Task: estimate the PBEsol result for Zr3In in Pm-3n.
Answer: electronic density of states near the Fermi level (within about 0.4 eV) 1.118 states/eV per atom

Q: What does r2SCAN give for VCo2Si3 in R3m?
A: The electronic density of states near the Fermi level (within about 0.4 eV) is 0.454 states/eV per atom.

Task: estimate the PBEsol result for Y6PdPtZn4 in Pmmm (1/1 superlattice).
Answer: electronic density of states near the Fermi level (within about 0.4 eV) 0.681 states/eV per atom

Q: What does optPBE-vdW give for MoWBC2 in Imm2 (1 + 1 superlattice)?
A: The electronic density of states near the Fermi level (within about 0.4 eV) is 0.480 states/eV per atom.

Task: estimate the rSCAN result for SnSb in Pmna (2/2 superlattice).
Answer: electronic density of states near the Fermi level (within about 0.4 eV) 0.453 states/eV per atom

Task: estimate the rev-vdW-DF2 result for 1T-TaSe2 in P-3m1.
Answer: electronic density of states near the Fermi level (within about 0.4 eV) 0.483 states/eV per atom, VRH shear modulus G 30.89 GPa, polycrystalline Young's modulus (Hill) 74.77 GPa, elastic stiffness coefficient c11 138.8 GPa, elastic stiffness coefficient c12 23.76 GPa and elastic stiffness coefficient c13 15.47 GPa

Q: What does TM give for MnMoIr6 in P-3m1 (2/2 superlattice)?
A: The electronic density of states near the Fermi level (within about 0.4 eV) is 0.795 states/eV per atom, the spin polarisation in the vicinity of the Fermi level is 41.78 % and the maximum local spin moment is 3.060 Bohr magnetons.

Q: What does optB88-vdW give for SrGa3Al in I4mm?
A: The electronic density of states near the Fermi level (within about 0.4 eV) is 0.254 states/eV per atom.

Task: estimate the HSE06 result for AuAlZn in P4/nmm (1/1 superlattice).
Answer: electronic density of states near the Fermi level (within about 0.4 eV) 0.294 states/eV per atom

Task: estimate the HSE06 result for CaAu3Ga in I4mm.
Answer: electronic density of states near the Fermi level (within about 0.4 eV) 0.319 states/eV per atom

Q: What does vdW-DF give for Ti4GeBCP in P3m1 (1/1 superlattice)?
A: The electronic density of states near the Fermi level (within about 0.4 eV) is 0.487 states/eV per atom.

Q: What does rev-vdW-DF2 give for HfTiW4N2 in P4mm (1/1 superlattice)?
A: The electronic density of states near the Fermi level (within about 0.4 eV) is 0.588 states/eV per atom.

Task: estimate the SCAN+rVV10 result for CdI2-type HfTe2.
Answer: electronic density of states near the Fermi level (within about 0.4 eV) 0.233 states/eV per atom

Q: What does r2SCAN-L give for CrC in P63/mmc?
A: The electronic density of states near the Fermi level (within about 0.4 eV) is 0.593 states/eV per atom.

Task: estimate the LDA result for HfVSe4 in P-3m1.
Answer: electronic density of states near the Fermi level (within about 0.4 eV) 0.540 states/eV per atom, spin polarisation in the vicinity of the Fermi level 58.51 % and maximum local spin moment 1.146 Bohr magnetons

Task: estimate the v2-sregTM result for Ni2C in P63/mmc.
Answer: electronic density of states near the Fermi level (within about 0.4 eV) 0.259 states/eV per atom